compound  space group  case  method  result
trigonal Zr2NbSe3Te3  P3m1  -  rev-vdW-DF2  mean atomic volume 26.0 Å^3/atom
MgNi6Ga  P4/mmm  -  TASK  average DOS within approximately ±0.2 eV of the Fermi level 0.686 states/eV per atom; spin polarization around the Fermi energy -71.06 %; largest on-site spin moment 0.464 μB
tetragonal Zr2RuGe2  P4/mbm  +0.5% uniaxial strain along [110]  GGA-PBEsol  average DOS within approximately ±0.2 eV of the Fermi level 0.348 states/eV per atom; E(ε) − E(0) 0.365 meV/atom; uniaxial tensile stress (negative in compression) 1.310 GPa
tetragonal V4Ir4Zn3Cu  I4mm  -  r²SCAN  mean atomic volume 13.5 Å^3/atom